Calculated properties

At the transition-state theory on ωB97M-V//r2SCAN+rVV10 level, the reaction BuCCH → C6H10(HO)* (in which the surface's Si-O bond parts, with what it took from the surface in brackets; BuCCH = 1-hexyne) on a-SiO2 with an OH site density of 4.1 sites/nm² (at a gas pressure of 10 Pa, in a 1.45 nm² simulation cell) (remark: r2SCAN+rVV10 missed its lab check on sticking probabilities; one patch of a glass that a learned potential made; the slab has a lower form; with estimated vibrations) shows a base-10 logarithm of the per-site net rate in s⁻¹ at 150 °C, assuming no competing reactions of -19.9, a base-10 logarithm of the per-site net rate in s⁻¹ at 250 °C, assuming no competing reactions of -16.4, a base-10 logarithm of the per-site net rate in s⁻¹ at 350 °C, assuming no competing reactions of -14.0 and a base-10 logarithm of the per-site net rate in s⁻¹ at 450 °C, assuming no competing reactions of -12.3.